Calculated properties

According to DFT-r2SCAN, Ba2CePuO6 (space group P2_1/c) has an effective mass of holes at 6° to the ab-plane normal of 6.0 m0, a hole effective mass along the b axis of 29 m0 and an effective hole mass along a direction 6° from the a axis of 31 m0.
At the DFT-r2SCAN level, monoclinic SiP2O7 shows a hole effective mass along the b axis of 2.8 m0, a m_h at 2° to the (100) plane normal of 5.7 m0 and a hole effective mass m_h* at 2° from [001] of 31 m0.
At the DFT-r2SCAN level, Al6(BO3)5F3 (space group P6_3/m) shows a basal-plane hole effective mass of 19 m0 and a m_h* (∥ c) of 2.9 m0.
At the r2SCAN+rVV10 level, RbSb2F7 (space group P21/c) shows a hole effective mass along the b axis of 1.1 m0 and a m_h* (∥ c) of 17 m0.
According to DFT-r2SCAN, BaPtP2O7 (space group Pnma) has a hole effective mass along the b axis of 0.19 m0.
At the DFT-r2SCAN level, alpha-LiFeO2-type LiInO2 shows a basal-plane hole effective mass of 0.90 m0 and a m_h* (∥ c) of 45 m0.
At the r2SCAN+rVV10 level, C2H12N6O8S2Zn (space group I-42d) shows a basal-plane hole effective mass of 13 m0 and a m_h* (∥ c) of 7.6 m0.
At the r2SCAN+rVV10 level, C6H14Mo2N2O8S4Zn (space group P2_1) shows a hole effective mass along the b axis of 31 m0.
At the DFT-r2SCAN level, Mg2ZnSeS2 (space group Cmc2_1) shows a m_h* (∥ c) of 1.0 m0, a hole effective mass along the b axis of 2.3 m0 and a m*_h,a of 3.0 m0.
At the DFT-r2SCAN level, KPtIO6 (space group P312) shows a basal-plane hole effective mass of 9.9 m0 and a m_h* (∥ c) of 22 m0.
According to r2SCAN+rVV10, KSeBr3 (space group P21/m) has an effective mass of holes at 17° to the ab-plane normal of 2.1 m0, a hole effective mass along the b axis of 4.1 m0 and an effective hole mass along a direction 17° from the a axis of 6.1 m0.
According to r2SCAN+rVV10, K2Na3SiP3 (space group Pnma) has a m*_h,a of 2.7 m0, a m_h* (∥ c) of 6.3 m0 and a hole effective mass along the b axis of 16 m0.
According to DFT-r2SCAN, NaLaOsO6 (space group P312) has a basal-plane hole effective mass of 20 m0 and a m_h* (∥ c) of 2.6 m0.
At the DFT-r2SCAN level, AgCrSnS3 (space group Cmcm) shows a hole effective mass along the b axis of 0.58 m0, a m_h* (∥ c) of 1.3 m0 and a m*_h,a of 2.0 m0.
According to DFT-r2SCAN, TlNbV2O8 (space group Pnma) has a hole effective mass along the b axis of 9.7 m0, a m_h* (∥ c) of 10 m0 and a m*_h,a of 32 m0.
At the r2SCAN+rVV10 level, Rb2Pm2PaSe6 (space group C2/m) shows a m*_h,a of 42 m0.
According to DFT-r2SCAN, BaB2S6 (space group Cmce) has a m_h* (∥ c) of 0.73 m0, a m*_h,a of 0.85 m0 and a hole effective mass along the b axis of 1.9 m0.
At the r2SCAN+U level, FeP3O9 (space group Cc) shows an effective hole mass along a direction 9° from the a axis of 4.3 m0, a hole effective mass along the b axis of 7.5 m0 and an effective mass of holes at 9° to the ab-plane normal of 33 m0.
According to r2SCAN+rVV10, BeRe2O8 (space group P-3m1) has a basal-plane hole effective mass of 2.3 m0.
According to DFT-r2SCAN, CaInTaO5 (space group C2/c) has a m_h at 11° to the (100) plane normal of 2.1 m0 and a hole effective mass m_h* at 11° from [001] of 4.4 m0.
According to r2SCAN+rVV10, Sn4GeTe4Se (space group R3m) has a basal-plane hole effective mass of 0.26 m0 and a m_h* (∥ c) of 1.1 m0.
According to r2SCAN+rVV10, Tl2ErInI6 (space group R3) has a basal-plane hole effective mass of 0.69 m0 and a m_h* (∥ c) of 2.6 m0.
At the r2SCAN+rVV10 level, NaGdPo2 (space group R-3m) shows a basal-plane hole effective mass of 0.40 m0 and a m_h* (∥ c) of 2.1 m0.
According to r2SCAN+rVV10, C7H11N3O (space group P2_1/m) has a hole effective mass along the b axis of 4.2 m0.
At the r2SCAN+U level, NiTiTaO6 (space group P42nm) shows a basal-plane hole effective mass of 1.8 m0 and a m_h* (∥ c) of 2.3 m0.
According to r2SCAN+U, Sr3Fe2(SeO3)6 (space group R-3c) has a basal-plane hole effective mass of 19 m0 and a m_h* (∥ c) of 18 m0.
According to r2SCAN+rVV10, PaICl (space group C2/m) has a m_h* (∥ c) of 1.3 m0, a hole effective mass along the b axis of 1.6 m0 and an effective hole mass m_h along the reciprocal axis a* of 15 m0.
At the r2SCAN+rVV10 level, anti-K2NiF4-type K4OBr2 shows a basal-plane hole effective mass of 1.2 m0.
According to DFT-r2SCAN, TlHgZrF7 (space group Cmcm) has a hole effective mass along the b axis of 2.6 m0, a m*_h,a of 13 m0 and a m_h* (∥ c) of 15 m0.
At the r2SCAN+rVV10 level, WMoSe3S (space group P3m1) shows a basal-plane hole effective mass of 0.72 m0 and a m_h* (∥ c) of 4.9 m0.
According to r2SCAN+U, Mg2TaVO6 (space group P2_1/m) has a hole effective mass m_h* at 3° from [001] of 6.4 m0, a m_h at 3° to the (100) plane normal of 9.7 m0 and a hole effective mass along the b axis of 22 m0.
At the DFT-r2SCAN level, MgGaCrS4 (space group Imma) shows a m*_h,a of 0.43 m0, a m_h* (∥ c) of 7.1 m0 and a hole effective mass along the b axis of 7.2 m0.